Computed values

Formula  Case  Method  Remark  Band position (harmonic approximation) [1/cm]
amorphous SiO2 surface with 4.1 OH groups per nm²  band of the bend of OH bonded to Hf and Si (mixed with the Si-O stretch of OH bonded to Si; one mode per cell) at the reacting site before the step O-H* + O-Hf(OMe)3* → (O)2Hf(OMe)2* + MeOH (earlier: Hf(OMe)4 monomer binds at O-H and loses OMe as MeOH), 1.5 nm² cell  r2SCAN+rVV10  such values missed their lab check in r2SCAN+rVV10; one small patch, and a learned potential made the glass  951